With r2SCAN+rVV10, we obtain for MoCo₃ (No. 59) a density of states within about 0.2 eV of the Fermi level of 0.644 states/eV per atom, a spin polarisation near the Fermi level of -10.57 % and a largest spin moment on one atom of 1.328 μB. Calculations on MgRhIn2 (Cmcm) with GGA-PBEsol yield a density of states within about 0.2 eV of the Fermi level of 0.376 states/eV per atom, a shear modulus (Hill average) of 17.80 GPa, a Young's modulus (Hill average) of 49.33 GPa, a Poisson's ratio (Hill average) of 0.386, a longitudinal speed of sound in a polycrystal of 3.564 km/s and a transverse speed of sound in a polycrystal of 1.537 km/s.